DFT results

Formula	Symmetry	Case	Theory	Remark	Result	expt.
Pt2SSe3	P2/m	sheet, 2 layers	PBE+D3(BJ)	-	cleaving energy 0.7 J m-2	-
Al3N4Y	#65	-	PW91	-	E_form -1.4 eV per atom	-
Al4As6GaIn	#3	Sn on the As site (SnAs) (next to 4 Al), 1 out of 12	r2SCAN meta-GGA	-	substitution energy 2.5 eV	-
AlGaO3	-	film with its surfaces parallel to the (100) planes, about 12 Å thick, orientation given in the ordered crystal's axes, with scandium in place of the outermost aluminum	DFT (PBEsol)	-	mean distance to the closest neighbouring atom 1.855 angstrom; z_max − z_min of the atomic positions 10.22 angstrom; separation between a replacement atom and the closest atom in the rest of the thin film 2.014 angstrom	-
SnO2	P6422	-	DFT (PBEsol)	-	E_form -1.3 eV per atom	SnO2 (tetragonal, P42/mnm): formation enthalpy = -580.7 kJ/mol, or -2.006 eV/atom (298 K)
HfZr3	P63/mmc	W substituting for Hf, 1 in 6	DFT (PBEsol)	-	substitution energy 1.4 eV	-
AlInN6Sr6	#174	-	PW91	doubtful	directionally averaged hole effective mass (harmonic mean) 1.612 mₑ	-
NiPdPt2Si4	#6	-	AM05	doubtful: it includes the strain energy of another functional's geometry	ΔE_mix vs. Pm PtNiSi2 and Pm PtPdSi2 2.655 meV/atom	-
AlGa2InO6	#146	neutral Ga vacancy (VGa) (site 1 of 2), supercell of 40 atoms	DFT (PBEsol)	-	average outward displacement of the defect's nearest neighbors 0.181 angstrom; maximum host-atom displacement 0.216 angstrom	-
MgZnSnGeO6	R3	-	PBE+D3(BJ)	doubtful: it includes the strain energy of another functional's geometry	E_form -1.9 eV per atom	-
GaInPt	#216	(110) face, 11.1 Å thick film	PET-OMat-S (machine-learned potential)	-	γ_surf 0.7 J m-2	-
zinc-blende silicon carbide	-	(110) face, H-passivated thin film, t = 20.0 Å	LAK	doubtful: it includes the strain energy of another functional's geometry	surface energy referenced to the bulk and molecular H2 -0.257 J m-2	-
Ge2HfS2Zr	#99	Si on the Ge site (SiGe), doped with 25% silicon	DFT (PBE)	doubtful	electronic DOS in a window of about ±0.4 eV centered on the Fermi energy 0.218 states/eV per atom	-
AlNbO4	Pbcn	(010) surface, 11.3 Å film	r2SCAN meta-GGA	-	γ_surf 1.2 J m-2	-
AlF6Ga	#123	-	PBE+D3(BJ)	doubtful: it includes the strain energy of another functional's geometry	ΔE_mix vs. Pm-3m AlF3 and Pm-3m GaF3 11.95 meV/atom	-
Heusler MnNi2Si	-	-	DFT (PBE)	-	magnetization M 0.9 μ_B/atom	-
Mg4Na4P3Sb	#8	-	BLYP	doubtful: it includes the strain energy of another functional's geometry	E_form -0.6 eV per atom	-
Br2CsK	#166	(11-20) face, 7.5 Å thick film	PBE+D3(BJ)	-	E_vac − E_VBM 5.2 eV	-
Cd3ZnS2Se2	R3m	(11-20) surface, 4.1 Å film	DFT (PBEsol)	-	theoretical Eg 2.1 eV	-
FeMnNi2	#47	-	DFT (PBEsol)	not the ground state	a-axis length 2.442 angstrom; cell length b 3.550 angstrom; unit-cell parameter c 4.901 angstrom; D_calc 8.916 g cm⁻³; mean distance to the closest neighbouring atom 2.442 angstrom; minimum interatomic distance 2.442 angstrom	-
AlGaPSb	#24	Hg on the Ga site (HgGa), 1 out of 8	PET-MAD-S 1.6 (machine-learned potential)	-	substitution energy 1.0 eV	-
monoclinic hafnia	-	(001) face, 10.4 Å thick film	r2SCAN meta-GGA	doubtful: the cells may differ in a second way, such as a distortion that only some of them made, so their differences needn't come from the stated change	E_vac − E_VBM 7.4 eV	-
sodium hexafluorophosphate (NaPF6)	#225	(001) face, 3.9 Å thick film	DFT (PBEsol)	-	E_vac − E_VBM 9.1 eV	-
S3Sb4Te3	-	ultrathin sheet	PBE+D3	-	E_vac − E_VBM 5.3 eV	-
HfO8Zr3	#25	neutral O vacancy (VO) (site 3 of 6), supercell of 24 atoms	DFT (PBEsol)	-	theoretical largest Eg near the Fermi energy 2.500 eV; theoretical E_gap (HOMO-LUMO) 0.954 eV	-
C3Ge3Si4Sn2	#156	neutral Si vacancy (VSi) (site 2 of 4), supercell of 36 atoms	DFT (PBEsol)	-	maximum host-atom displacement 0.458 angstrom	-
Ge2Si	#31	(100) face, H-passivated thin film, t = 7.8 Å	rev-vdW-DF2	-	conduction band minimum below the vacuum level 3.4 eV	-
GaInSeTe	-	ultrathin sheet	HSE06 hybrid DFT	-	theoretical Eg 1.3 eV	-
Mo3ReS5SeTe2	#6	-	DFT-LDA	doubtful	electronic DOS in a window of about ±0.4 eV centered on the Fermi energy 0.322 states/eV per atom	-
baddeleyite-type NbNO	P21/c	(001) surface, 10.2 Å film	DFT-LDA	-	E_vac − E_VBM 7.2 eV	-
GeSi3Sn	#160	Sb on the Sn site (SbSn) (site 2 of 2), 1 out of 6	revPBE	doubtful: it includes the strain energy of another functional's geometry	substitution energy 0.6 eV	-
AlInN2	#31	(100) face, 8.2 Å thick film	DFT-LDA	doubtful: it includes the strain energy of another functional's geometry	γ_surf 1.7 J m-2	-